First-principles data

PBEsol on HSE06 geometries run on InGaZnO4 (P2/m), Se on O's site, Ga and Zn ordered in rows, charge +3, spin 1/2, on the O site with 1 Ga and 3 In at a mean 2.15 Å, about C1 symmetry, nucleus: In with 6 O at 2.14 to 2.22 Å, 4.19 Å from the atom with the most spin (remark: this charge is never the stable one; the isotropic part lacks core polarization) finished: ¹¹⁵In isotropic hyperfine constant = 83.3 MHz, ¹¹⁵In dipolar hyperfine coupling T (A∥ = A_iso + 2T) = 7.75 MHz